Calculated properties

According to DD-RSH-CAM, the point defect V(Sb) in half-Heusler ZrRhSb has an E(1+/0) - E_VBM of 0.60 eV, an E_CBM - E(1+/0) of 0.77 eV, an E(0/1-) - E_VBM of 0.76 eV, an E_CBM - E(0/1-) of 0.61 eV, an E(1-/2-) - E_VBM of 0.91 eV and an E_CBM - E(1-/2-) of 0.47 eV.
At the r2SCAN with HSE06 band edges level, interstitial Ta in GeTa2O6 (Cc) (remark: further charges may be stable) shows an E(5+/3+) - E_VBM of 2.02 eV, an E_CBM - E(5+/3+) of 1.28 eV, an E(3+/2+) - E_VBM of 2.29 eV, an E_CBM - E(3+/2+) of 1.01 eV, an E(2+/1+) - E_VBM of 2.58 eV and an E_CBM - E(2+/1+) of 0.72 eV.
According to HSE06, Se vacancy in SiSe2 (P21/c) (site 4e at 0.16 0.03 0.2) (remark: further charges may be stable) has an E(2+/0) - E_VBM of 0.23 eV and an E_CBM - E(2+/0) of 2.86 eV.
According to DD-RSH-CAM, Li on In's site in Li2In2SiSe6 (Cc) (site 4a at 0.34 0.07 0.01) (remark: further charges may be stable) has an E(0/2-) - E_VBM of 1.35 eV and an E_CBM - E(0/2-) of 1.65 eV.
According to HSE06, the point defect Al(Sn) in SrSnTeO6 (P312) (remark: further charges may be stable) has an E(0/1-) - E_VBM of 1.25 eV and an E_CBM - E(0/1-) of 3.34 eV.
According to r2SCAN+rVV10 with HSE06 band edges, the point defect Cu(i) in I-copper tungsten sulfide has an E(1+/0) - E_VBM of 1.75 eV and an E_CBM - E(1+/0) of 0.58 eV.
According to HSE06, N on Zn's site in wurtsalt ZnZrN2 (P3m1) has an E(2-/3-) - E_VBM of 2.06 eV and an E_CBM - E(2-/3-) of 1.14 eV.
According to HSE06, Cl on O's site in Sr5V3O12F (P63/m) (site 12i at 0.09 0.34 0.57) has an E(1+/0) - E_VBM of 3.31 eV and an E_CBM - E(1+/0) of 2.36 eV.
At the r2SCAN level, La on Zr's site next to Mg on Zr's site in monoclinic ZrO2 (P21/c) (remark: the host may rearrange around La_Zr–Mg_Zr(-1)) shows an E(1-/3-) - E_VBM of 1.08 eV.
At the r2SCAN+rVV10 with HSE06 band edges level, Sm on W's site in W3Se4S2 (P-6m2) (site 1a at 0 0 0) (remark: further charges may be stable; The perfect crystal gains by a distortion that a defect or a carrier set off in another calculation, so it is probably unstable at 0 K, and these numbers are for the undistorted form; 4f levels left out) shows an E(0/1-) - E_VBM of 0.11 eV and an E_CBM - E(0/1-) of 0.96 eV.
At the r2SCAN+rVV10 with HSE06 band edges level, the point defect V(Te) in Rb2YScTe4 (P2/m) (Wyck. 2n, x/a = 0.28, y/b = 0.5, z/c = 0.31) (remark: further charges may be stable) shows an E(2+/1+) - E_VBM of 0.99 eV and an E_CBM - E(2+/1+) of 0.77 eV.
According to r2SCAN+rVV10 with HSE06 band edges, the point defect H(i) in K3NbSe4 (Pnma) has an E(1+/1-) - E_VBM of 1.58 eV and an E_CBM - E(1+/1-) of 1.08 eV.
According to DD-RSH-CAM, the point defect P(Se) in TeSe (P1) (site at 0.73 0.77 0.84, multiplicity 1, Wyckoff letter a) has an E(1+/1-) - E_VBM of 0.13 eV and an E_CBM - E(1+/1-) of 0.75 eV.
According to HSE06, the point defect Zn(P) in NaZnP (P4/nmm) has an E(1-/2-) - E_VBM of 1.29 eV, an E_CBM - E(1-/2-) of 0.48 eV, an E(2-/3-) - E_VBM of 1.64 eV and an E_CBM - E(2-/3-) of 0.12 eV.
At the r2SCAN with HSE06 band edges level, the point defect Si(Sn) in SrSnSi3O9 (P-6c2) shows an E(1+/0) - E_VBM of 1.15 eV and an E_CBM - E(1+/0) of 4.58 eV.
According to HSE06, C on B's site next to interstitial H in BN (F-43m) has an E(2+/1+) - E_VBM of 1.53 eV, an E_CBM - E(2+/1+) of 4.27 eV, an E(1+/0) - E_VBM of 2.60 eV, an E_CBM - E(1+/0) of 3.20 eV, an E(0/2-) - E_VBM of 5.61 eV and an E_CBM - E(0/2-) of 0.18 eV.
At the HSE06 level, the point defect Ni(Mg) in clinoenstatite (magnesium metasilicate) (P2_1/c) (Wyck. 4e, frac. coords [0.25, 0.65, 0.47]) shows an E(1+/0) - E_VBM of 0.64 eV, an E_CBM - E(1+/0) of 6.09 eV, an E(0/1-) - E_VBM of 6.32 eV and an E_CBM - E(0/1-) of 0.41 eV.
At the r2SCAN+rVV10 with HSE06 band edges level, Al vacancy in AlSb (F-43m) shows an E(1-/2-) - E_VBM of 0.77 eV, an E_CBM - E(1-/2-) of 0.99 eV, an E(2-/3-) - E_VBM of 0.90 eV and an E_CBM - E(2-/3-) of 0.86 eV.
According to HSE06, the point defect V(Se) in CuHgSeBr (Pmma) (remark: further charges may be stable) has an E(0/2-) - E_VBM of 1.77 eV and an E_CBM - E(0/2-) of 0.05 eV.
At the PBE0 level, H(i)–V(Si) in sinoite (disilicon dinitride oxide) (remark: the host may rearrange around v_Si–H_i(-1)) shows an E(1-/2-) - E_VBM of 3.47 eV.
At the HSE06 level, the point defect V(Sr) in SrBe2N2 (I4/mcm) (remark: further charges may be stable) shows an E(1-/2-) - E_VBM of 0.57 eV and an E_CBM - E(1-/2-) of 2.49 eV.
According to r2SCAN with HSE06 band edges, S on F's site in Al2GeO4F2 (Pnma) (remark: further charges may be stable) has an E(0/1-) - E_VBM of 3.92 eV and an E_CBM - E(0/1-) of 2.55 eV.
According to r2SCAN with HSE06 band edges, Ni on Dy's site in DyPS4 (I41/acd) (site 8a at 0 0.25 0.38) (remark: 4f levels left out) has an E(2+/1+) - E_VBM of 0.34 eV, an E_CBM - E(2+/1+) of 2.87 eV, an E(1+/0) - E_VBM of 0.46 eV, an E_CBM - E(1+/0) of 2.75 eV, an E(0/1-) - E_VBM of 1.19 eV and an E_CBM - E(0/1-) of 2.02 eV.
According to HSE06, N(i)–Nb(Hf) in m-hafnium oxide (remark: Nb_Hf–N_i(-2) can rearrange into a lower defect; Nb_Hf–N_i(-3) can rearrange into a lower defect; Nb_Hf–N_i can rearrange into a lower defect) has an E(2-/3-) - E_VBM of 4.72 eV and an E_CBM - E(2-/3-) of 0.97 eV.
According to HSE06, the point defect H(i) in double perovskite barium magnesium tungstate (Fm-3m) (remark: further charges may be stable) has an E(1+/0) - E_VBM of 3.75 eV and an E_CBM - E(1+/0) of 0.57 eV.
At the HSE06 level, Ta(Hf)–Sr(Hf) in ordered Hf0.5Zr0.5O2 (Pc) (ordered mixed crystal) (remark: the host may rearrange around Sr_Hf–Ta_Hf(+1)) shows an E(1+/1-) - E_VBM of 1.08 eV and an E_CBM - E(1+/1-) of 4.50 eV.
At the r2SCAN with HSE06 band edges level, the point defect Ni(Ga) in ordered Ga0.5Al0.5P (P-4m2) shows an E(1+/0) - E_VBM of 0.05 eV, an E_CBM - E(1+/0) of 2.24 eV, an E(0/1-) - E_VBM of 0.96 eV, an E_CBM - E(0/1-) of 1.33 eV, an E(1-/2-) - E_VBM of 1.96 eV and an E_CBM - E(1-/2-) of 0.32 eV.
At the r2SCAN with HSE06 band edges level, the point defect V(Sb) in alpha-silver antimony sulfide (C2/c) (remark: further charges may be stable) shows an E(1+/1-) - E_VBM of 0.69 eV, an E_CBM - E(1+/1-) of 1.43 eV, an E(1-/3-) - E_VBM of 1.23 eV and an E_CBM - E(1-/3-) of 0.89 eV.
At the HSE06 level, the point defect Li(Zn) in Sr2ZnSbP (P2_1/m) shows an E(0/1-) - E_VBM of 0.01 eV and an E_CBM - E(0/1-) of 0.98 eV.
According to DD-RSH-CAM, the point defect V(O) in R-niobium pentoxide (Wyckoff position 4i (0.15, 0, 0.51)) (remark: further charges may be stable) has an E(2+/1+) - E_VBM of 4.13 eV and an E_CBM - E(2+/1+) of 0.90 eV.
At the HSE06 level, Ti vacancy in karrooite (MgTi2O5) (Cmcm) (remark: further charges may be stable) shows an E(1-/2-) - E_VBM of 2.36 eV, an E_CBM - E(1-/2-) of 2.13 eV, an E(2-/4-) - E_VBM of 2.76 eV and an E_CBM - E(2-/4-) of 1.72 eV.
At the r2SCAN+rVV10 with HSE06 band edges level, the point defect S(Cl) in tungsten dichloride dioxide (Pmc2_1) (remark: further charges may be stable) shows an E(3+/1+) - E_VBM of 1.55 eV, an E_CBM - E(3+/1+) of 1.65 eV, an E(1+/1-) - E_VBM of 2.04 eV and an E_CBM - E(1+/1-) of 1.15 eV.